Simulation summary

Cu4Pt3 (I4/mmm) by r2SCAN => formation energy per atom -0.12 eV per atom
BaSrAl2 (Cmcm) by r2SCAN+rVV10 (remark: doubtful: it includes the strain energy of another functional's geometry) => formation energy per atom -0.24 eV per atom
CdSrAsI (R-3m) by PBEsol (remark: doubtful: it includes the strain energy of another functional's geometry) => formation energy per atom -1.09 eV per atom
Fe2RuOsP4 (Pm) by r2SCAN+rVV10 (remark: doubtful: it includes the strain energy of another functional's geometry) => formation energy per atom -0.44 eV per atom